formula, symmetry, theory, remark, enthalpy of mixing ΔH_mix from the Cmmm end members MgPb₂SnSe₄ and MgGe₂SnSe₄ [meV per atom]
MgPbGeSnSe₄, Imma, HSE06 hybrid DFT, doubtful: it includes the strain energy of another functional's geometry, 22.68
Mg₂PbGe₃Sn₂Se₈, C2/m, DFT (PBEsol), doubtful: the cell and its end members may not have kept one structure, 0.396